Task: estimate the HISS result for the (10-10) surface of Ba2CuZn (P63/mmc, No. 194) (11.6 Å film) (remark: doubtful: the k-mesh, or the interpolation on it, may be too coarse).
Answer: DOS within ~0.2 eV of E_F 0.749 states/eV per atom

Q: What does WC give for the (110) surface of MnRhSb (F-43m) (8.5 Å film)?
A: The DOS within ~0.2 eV of E_F is 0.698 states/eV per atom, the spin polarization P close to the Fermi level is -1.41 % and the largest atomic spin magnetic moment is 3.841 Bohr magnetons.

Q: What does DFT (PBEsol) give for the (100) surface of TaNb6Mo2 (C2/m, No. 12) (19.5 Å film)?
A: The DOS within ~0.2 eV of E_F is 1.065 states/eV per atom.

Q: What does vdW-DF give for the (10-10) surface of Nb3V3Pt2 (R32, No. 155) (6.1 Å film)?
A: The DOS within ~0.2 eV of E_F is 1.346 states/eV per atom.

Task: estimate the DFT (PBEsol) result for a (10-10)-cut slab of Y2RhGa3 (about 14 Å thick (on the ordered crystal's own axes), with In for the outermost Ga).
Answer: DOS within ~0.2 eV of E_F 0.478 states/eV per atom

Task: estimate the DFT (PBEsol) result for the (100) surface of PtNi3Al4 (I4/mmm, No. 139) (10.3 Å film).
Answer: DOS within ~0.2 eV of E_F 0.506 states/eV per atom

Task: estimate the HISS result for Ti4SnN2O (P-6m2).
Answer: DOS within ~0.2 eV of E_F 0.408 states/eV per atom

Task: estimate the optPBE-vdW result for La3Y2Au3 (Immm, No. 71).
Answer: DOS within ~0.2 eV of E_F 1.024 states/eV per atom

Q: What does r2SCAN meta-GGA give for Ni6Zn2Ge (P-62m, No. 189)?
A: The DOS within ~0.2 eV of E_F is 0.712 states/eV per atom.

Task: estimate the r²SCAN+SOC result for the (11-20) surface of V4AuAsN2 (P-6m2, No. 187) (4.5 Å film).
Answer: DOS within ~0.2 eV of E_F 0.828 states/eV per atom

Q: What does r²SCAN+SOC give for the (10-10) surface of MgY2Rh3 (P-3m1, No. 164) (12.1 Å film) (remark: doubtful)?
A: The DOS within ~0.2 eV of E_F is 0.359 states/eV per atom.

Q: What does r²SCAN+SOC give for the (110) surface of Y2SiSe (I41/amd, No. 141) (8.1 Å film) (remark: doubtful)?
A: The DOS within ~0.2 eV of E_F is 0.337 states/eV per atom.